Simulation summary

[PET-OMat-S (machine-learned potential)] orthorhombic ordered Ta₀.₂₅Nb₀.₇₅Mo (Pmmm): heat of formation = -0.11 eV per atom
[PET-OMat-S (machine-learned potential)] tetragonal LaCaSi₄ (I4̄m2): heat of formation = -0.51 eV per atom